{"formula": "amorphous HfO₂ surface with an OH density of 6.7 nm⁻²", "case": "reaction OH* + Si(nBu)(OH)3 → C4H11O3Si* + H2O (Si(nBu)(OH)3 = butyltrihydroxysilane), 1.19 nm² supercell, gas pressure 10 Pa", "xc": "transition-state theory on optB88-vdW//r2SCAN+rVV10", "remark": "r2SCAN+rVV10 missed its lab check on sticking probabilities; a lower path may exist; one patch of a glass that a learned potential made; with estimated vibrations", "log10(net TOF / s⁻¹) at 150 °C, without competing reactions": 4.3, "log10(net TOF / s⁻¹) at 250 °C, without competing reactions": 4.3, "log10(net TOF / s⁻¹) at 350 °C, without competing reactions": 4.3, "log10(net TOF / s⁻¹) at 450 °C, without competing reactions": 4.2}
{"formula": "Cu₂O(100) with 5.6 bridging OH/nm² (model of native copper oxide)", "case": "reaction O-H* + Ti(NMe2)4 → O-Ti(NMe2)3* + HNMe2 (Ti(NMe2)4 = tetrakis(dimethylamido)titanium), 1.43 nm² supercell, gas pressure 10 Pa", "xc": "transition-state theory on optB88-vdW//r2SCAN+rVV10", "remark": "r2SCAN+rVV10 missed its lab check on sticking probabilities", "log10(net TOF / s⁻¹) at 150 °C, without competing reactions": 4.2, "log10(net TOF / s⁻¹) at 250 °C, without competing reactions": 4.1, "log10(net TOF / s⁻¹) at 350 °C, without competing reactions": 3.3, "log10(net TOF / s⁻¹) at 450 °C, without competing reactions": 2.3}
{"formula": "bare (100) face of TiN", "case": "reaction [Cl]* + Ru(EtCp)2 → EtCp* + [Cl]Ru(EtCp) (Ru(EtCp)2 = bis(ethylcyclopentadienyl)ruthenium) at a full inhibitor layer of dichlorodimethylsilane (bound by SiMe2Cl2 → SiC2H6Cl* + Cl*; 1.7 per nm²), 1.78 nm² supercell, gas pressure 10 Pa", "xc": "transition-state theory on r2SCAN+rVV10", "remark": "not checked against measurements; no saddle was found; the products lie above the transition state; with estimated vibrations", "log10(net TOF / s⁻¹) at 150 °C, without competing reactions": -34.7, "log10(net TOF / s⁻¹) at 250 °C, without competing reactions": -27.6, "log10(net TOF / s⁻¹) at 350 °C, without competing reactions": -22.7}
{"formula": "amorphous SiO2 with 4.1 OH per nm²", "case": "reaction O-H* + Hf(OtBu)4 → O-Hf(OtBu)3* + tBuOH (Hf(OtBu)4 = tetrakis(tert-butoxo)hafnium) at a full inhibitor layer of trimethoxy(propyl)silane (bound by Si(nPr)(OMe)3 + H* → SiC5H13O2* + CH4O; 2.8 per nm²), less one molecule per cell,, 1.45 nm² cell, gas at 10 Pa", "xc": "transition-state theory on HSE06-D3(BJ)//r2SCAN+rVV10", "remark": "not checked against measurements; crowded by its periodic images; one patch of a glass that a learned potential made; the slab has a lower form; with estimated vibrations", "log10(net TOF / s⁻¹) at 150 °C, without competing reactions": -19.4, "log10(net TOF / s⁻¹) at 250 °C, without competing reactions": -17.4, "log10(net TOF / s⁻¹) at 350 °C, without competing reactions": -16.1}
{"formula": "amorphous Ta₂O₅ surface with an OH density of 4.7 nm⁻²", "case": "reaction HfCp(OMe)3 → Hf(C5H5)(OMe)2* + OMe* (HfCp(OMe)3 = (cyclopentadienyl)trimethoxohafnium), 1.27 nm² supercell, gas pressure 10 Pa", "xc": "transition-state theory on HSE06-D3(BJ)//r2SCAN+rVV10", "remark": "r2SCAN+rVV10 missed its lab check on sticking probabilities; crowded by its periodic images; includes a rearrangement of the surface; one patch of a glass that a learned potential made; the product can fall back, so it assumes a further step that takes 1 s; the saddle may be that of another motion; the slab has a lower form; with estimated vibrations", "log10(net TOF / s⁻¹) at 150 °C, without competing reactions": 1.0, "log10(net TOF / s⁻¹) at 250 °C, without competing reactions": 0.9, "log10(net TOF / s⁻¹) at 350 °C, without competing reactions": -1.7, "log10(net TOF / s⁻¹) at 450 °C, without competing reactions": -4.1}
{"formula": "clean Ru(0001)", "case": "reaction HfCp2Me2 → C12H15Hf* + H* (by C-H scission; HfCp2Me2 = bis(cyclopentadienyl)dimethylhafnium) at a full inhibitor layer of pyridine (bound by pyridine → pyridine*; 2.5 per nm²), 1.57 nm² supercell, gas pressure 10 Pa", "xc": "transition-state theory on optB88-vdW//r2SCAN+rVV10", "remark": "not checked against measurements; assumes that the H is carried off; the inhibitors move aside, over an unknown barrier; with estimated vibrations", "log10(net TOF / s⁻¹) at 150 °C, without competing reactions": -13.1, "log10(net TOF / s⁻¹) at 250 °C, without competing reactions": -11.3, "log10(net TOF / s⁻¹) at 350 °C, without competing reactions": -10.0}
{"formula": "clean Cu(111)", "case": "reaction Hf(OtBu)4 → Hf(OtBu)3* + OtBu* (Hf(OtBu)4 = tetrakis(tert-butoxo)hafnium) at a full inhibitor layer of butanethiol (bound by BuSH → C4H9S* + ½ H2; 6.1 per nm²), less one molecule per cell,, 1.48 nm² supercell, gas pressure 10 Pa", "xc": "transition-state theory on rev-vdW-DF2//r2SCAN+rVV10", "remark": "not checked against measurements; a surface atom is drawn up, over an unknown barrier; from a constrained structure, not a true saddle; the final products' energy is unknown; with estimated vibrations", "log10(net TOF / s⁻¹) at 150 °C, without competing reactions": -50.4, "log10(net TOF / s⁻¹) at 250 °C, without competing reactions": -41.6, "log10(net TOF / s⁻¹) at 350 °C, without competing reactions": -35.6}
{"formula": "bare Mo(110)", "case": "reaction MoCp2H2 → MoH(C5H5)2* + H* (MoCp2H2 = bis(cyclopentadienyl)dihydridomolybdenum), 1.12 nm² cell, gas at 10 Pa", "xc": "transition-state theory on r2SCAN+rVV10", "remark": "this method missed its lab check on sticking probabilities; a lower path may exist; the adsorbed molecule has a nearly broken bond; the product isn't quite the equation's; the saddle may be that of another motion", "log10(net TOF / s⁻¹) at 150 °C, without competing reactions": 4.2, "log10(net TOF / s⁻¹) at 250 °C, without competing reactions": 4.2, "log10(net TOF / s⁻¹) at 350 °C, without competing reactions": 4.1, "log10(net TOF / s⁻¹) at 450 °C, without competing reactions": 4.1}
{"formula": "amorphous TiO₂ surface with an OH density of 4.1 nm⁻²", "case": "reaction Ru(tmm)(CO)3 → Ru(tmm)(CO)2* + CO (Ru(tmm)(CO)3 = tricarbonyl(trimethylenemethane)ruthenium) at a full inhibitor layer of ethanol (bound by EtOH + OH* → C2H5O* + H2O; 4.1 per nm²), less one molecule per cell,, 1.46 nm² supercell, gas pressure 10 Pa", "xc": "transition-state theory on rev-vdW-DF2//r2SCAN+rVV10", "remark": "not checked against measurements; an unconfirmed saddle; one patch of a glass that a learned potential made; with estimated vibrations", "log10(net TOF / s⁻¹) at 150 °C, without competing reactions": -16.0, "log10(net TOF / s⁻¹) at 250 °C, without competing reactions": -13.2, "log10(net TOF / s⁻¹) at 350 °C, without competing reactions": -11.2}
{"formula": "clean W(110)", "case": "reaction Ru(tmm)(CO)3 → C7H5O3Ru* + H* (by C-H scission; Ru(tmm)(CO)3 = tricarbonyl(trimethylenemethane)ruthenium) at a full inhibitor layer of acetylacetone (enol) (bound by Hacac → C5H7O2* + ½ H2; 2.7 per nm²), 1.48 nm² supercell, gas pressure 10 Pa", "xc": "transition-state theory on r2SCAN+rVV10", "remark": "not checked against measurements; assumes that the H is carried off; from a constrained structure, not a true saddle; the top may be a constrained point on the way into the layer; with estimated vibrations", "log10(net TOF / s⁻¹) at 150 °C, without competing reactions": -28.0, "log10(net TOF / s⁻¹) at 250 °C, without competing reactions": -23.4, "log10(net TOF / s⁻¹) at 350 °C, without competing reactions": -20.2}
{"formula": "amorphous Al₂O₃ surface with an OH density of 7.2 nm⁻²", "case": "reaction butanal → C4H7O* + H* (as an enolate), 1.11 nm² supercell, gas pressure 10 Pa", "xc": "transition-state theory on r2SCAN+rVV10", "remark": "this method missed its lab check on sticking probabilities; a by-product's leaving isn't counted; includes a surface proton's move; one patch of a glass that a learned potential made; the product can fall back, so it assumes a further step that takes 1 s; the slab has a lower form; with estimated vibrations", "log10(net TOF / s⁻¹) at 150 °C, without competing reactions": -10.5, "log10(net TOF / s⁻¹) at 250 °C, without competing reactions": -11.3, "log10(net TOF / s⁻¹) at 350 °C, without competing reactions": -11.9, "log10(net TOF / s⁻¹) at 450 °C, without competing reactions": -12.3}
{"formula": "(110) face of silicon in which every outermost atom carries one hydrogen atom", "case": "reaction Si-H* + SiHCl3 → Si-SiHCl2* + HCl, 1.25 nm² supercell, gas pressure 10 Pa", "xc": "transition-state theory on rev-vdW-DF2//r2SCAN+rVV10", "remark": "this method missed its lab check on sticking probabilities; with estimated vibrations", "log10(net TOF / s⁻¹) at 150 °C, without competing reactions": -25.5, "log10(net TOF / s⁻¹) at 250 °C, without competing reactions": -20.6, "log10(net TOF / s⁻¹) at 350 °C, without competing reactions": -17.3, "log10(net TOF / s⁻¹) at 450 °C, without competing reactions": -14.8}